Q: What does r2SCAN on r2SCAN+rVV10 geometries give for a free film of θ (C2/m) Al2O3 (with water at a chemical potential of -1.0 eV from a free molecule's energy at 0 K, from bulk and surface energies alone) (remark: the same calculation in r2SCAN+rVV10 missed its lab check; rough under about 2 nm)?
A: The thickness below which it is more stable than the α (corundum, R-3c) phase (at that phase's density) is 1.5 nm.